Task: estimate the DFT (r2SCAN) result for gold at the coincidence interface joining the (111) face of copper to the tantalum-terminated (0001) face of trigonal Ta₂N (solute on an Cu site 3.2 Å from the interface, one per 0.72 nm², 13:9 cell match, 13.9° rotation, Ta₂N strain -1.2% and -1.2%) (remark: not checked against measurements; an idealized interface, with no sites tried inside the Ta2N).
Answer: segregation energy from a substitutional site in bulk Cu (negative if bound) -0.10 eV

Task: estimate the LAK ΔSCF on r²SCAN geometries result for an In atom (neighbours O at 2.06, 2.08, 2.12, 2.15 and 2.49 Å; nearest metal In at 3.17 Å; 3.2 Å from the defect) at interstitial H (charge +1; as a hydroxyl; nearest metals In at 2.5 Å, In at 2.6 Å, In at 2.6 Å, In at 2.7 Å and In at 3.2 Å) in amorphous phase of In-Ga-Zn-O with 10:1:1 cation stoichiometry (remark: not checked against measurements; a learned potential made the glass; without the cell's charged background, about 0.2 eV higher per unit of positive charge).
Answer: core-level In 3d binding-energy shift (relative to its element's mean in the defect-free film) 0.27 eV

Q: What does RPBE//rev-vdW-DF2 give for CH₃OH* → CH₂OH* + H* on acac-precovered Rh(111) (1.3 acac/nm²) (1.57 nm² cell, acac: acetylacetonate)?
A: The activation barrier from the adsorbed reactant is 0.92 eV and the reverse activation barrier from the separately adsorbed products is 0.71 eV.

Task: estimate the r²SCAN+rVV10 result for acetylacetone (enol) adsorbed on hydroxylated α-Al2O3(1-102), with 4.1 terminal OH and 4.1 bridging OH per nm² (coverage 0.82 × 10¹⁴ cm⁻², molecular state) (remark: not checked against measurements; at best metastable, as a reacted form is lower in r2SCAN+rVV10).
Answer: adsorption energy (negative if bound) -1.79 eV

Q: What does DFT (LDA) give for a bilayer of α-In2Se3-type Ga2Te3 (fourfold side down) sliding from AbBcA BaAcB to AbBcA CbBaC stacking (bottom-up stacking notation, uppercase anions) (remark: not checked against measurements; rough, as the gap is nearly or fully closed; a layer's own planes slip at some shifts, so it may keep its form only by symmetry; the LDA lacks long-range dispersion)?
A: The interlayer binding energy (in AbBcA CbBaC stacking) is 14.47 meV/Å².

Task: estimate the DFT (r2SCAN) result for vacancy-assisted Fe migration in TiSi (space group Pnma, orthorhombic) (replacing titanium, paired with a titanium vacancy, with b < c < a) (remark: not checked against measurements).
Answer: solute-vacancy binding energy (positive if they attract) 0.28 eV

Task: estimate the r²SCAN molecular dynamics result for the recoil ejection of TiF from the surface of fluorinated anatase TiO2(101), with 5.2 terminal F and 5.2 bridging F per nm² (TiF (bridging ligands included) given a 24.8 eV kick normal to and out of the surface, 5 Ti-O and 1 F-Ti bonds to the surface, Ti lying 2.80 Å below the top atom, 1.16 nm² lateral cell, 0 K, one MD run, desorbing fragment = kicked atoms with retained ligands, minus any fragments that broke loose).
Answer: magnetic moment within the departing fragment's atomic spheres (at 58.51 fs) 0.00 μB, magnetic moment within the departing fragment's atomic spheres (at 73.94 fs) 0.00 μB, magnetic moment within the departing fragment's atomic spheres (at 89.27 fs) 0.36 μB, magnetic moment within the departing fragment's atomic spheres (at 109.56 fs) 0.28 μB and magnetic moment within the departing fragment's atomic spheres (at 130.07 fs) 0.15 μB

Task: estimate the PBEsol on r²SCAN+rVV10 geometries result for a shorted capacitor of wurtzite Al0.86B0.14N (0001) between N-ended VN(111) electrodes (8 cation planes thick, ordered alloy with zigzag chains of the rarer cation, rock-salt VN strained to fit the film, single domain) (remark: not checked against measurements; an electrode reconstructed; an interface reacted; sensitive to spin).
Answer: out-of-plane electric field in the film (negative if it opposes the polarization) -1.1 MV/cm